Calculated properties

| Formula | Symmetry | Case | measured | Functional | Remark | Result |
|---|---|---|---|---|---|---|
| KNaZnSe2 | C2/c | (001) surface, 5.4 Å film | - | DFT-PBEsol | - | electron affinity (EA) 2.62 eV |
| In5Ga3As8 | P3m1 | Fe substituting for Ga, 1 in 6 | - | DFT-PBEsol | doubtful: the moment doesn't fit the electron count, so bands are partly filled on this k-mesh | net spin magnetization integrated over the cell 3.659 μB; maximum local spin moment 2.900 μB |
| alpha-elemental tin | - | aluminum on a lattice site, doped with 3.12% aluminum | - | DFT (LDA) | doubtful | density of states within about 0.4 eV of the Fermi energy 0.158 states/eV per atom |
| Al2Sr3As4 | C2/c | - | - | r2SCAN+rVV10 | - | calculated width of the largest electronic gap close to E_F 1.508 eV; calculated gap between the highest occupied and lowest unoccupied levels 1.508 eV |
| CuAgSr | P-6m2 | - | - | DFT-r2SCAN | - | lattice parameter a 4.508 angstrom; lattice parameter c 4.151 angstrom; density ρ 5.888 g/cm3; mean NN distance 2.845 angstrom; shortest nearest-neighbor distance 2.603 angstrom |
| (110) CrMo2W surface | F-43m | 8.7 Å thick | - | DFT (LDA) | doubtful | E_vac − E_F 4.64 eV |
| Ta2MoSi2C5 | P3m1 | - | - | DFT (LDA) | doubtful: it includes the strain energy of another functional's geometry | formation energy per atom 0.19 eV atom⁻¹ |
| Sr3P2 (tristrontium diphosphide) | P-3m1 | (10-10)-oriented surface, 17.6 Å thick | - | DFT (LDA) | doubtful: it includes the strain energy of another functional's geometry | E_surf 1.19 J/m² |
| (100) Ni2RuW surface | I-4m2 | 3.7 Å thick | - | r2SCAN+rVV10 | - | E_surf 3.34 J/m² |
| Sn2Ni2ScLa | P-3m1 | - | - | PBEsol+DMFT | - | largest local d moment surviving at long times in the paramagnet 0.046 μB; maximum short-time (τ = 0) d-shell moment 0.988 μB |
| (110) RuSr2H6 surface | Fm-3m | 8.0 Å thick | - | TPSS | doubtful: it includes the strain energy of another functional's geometry | E_surf 0.71 J/m² |
| Hf2Rh | Fd-3m | - | a = 12.325 Å (Ti2Ni type, nominal 30 at% Rh, 500 ppm oxygen, quenched from 1200 C, X-ray diffraction) | DFT-r2SCAN | - | lattice parameter a 12.31 angstrom |